First-principles data

PBEsol+DMFT gives CoRuLaAs2 [I-4m2] a largest persistent d-electron local moment in the paramagnet of 0.151 Bohr magnetons, a largest equal-time local magnetic moment of any d shell of 1.474 Bohr magnetons and a quasi-particle mass in units of the bare band mass of 1.172.
HSE06 gives CoW [Pmma] (+1.5% biaxial strain in the (001) plane) a lowest zone-centre optic mode frequency (negative when imaginary) of 45.38 cm⁻¹.
mBEEF predicts that Al3InP2Sb2 [P-4m2] has a heat of formation of -0.37 eV per atom.
rSCAN gives InRhPtHf [F-43m] a D(E) averaged from about 0.2 eV below to about 0.2 eV above EF of 0.532 states/eV per atom and an average band velocity magnitude at EF of 5.548 10⁵ m/s.